gaseous VCl3(NEt2)⁻, triplet, anion of: trichloro(diethylamido)vanadium by PBE0-D3(BJ)//ωB97X-D3(BJ) (remark: the singlet is spin-contaminated, so the true gap is probably about twice this) -> electronic energy of the singlet relative to the triplet 0.53 eV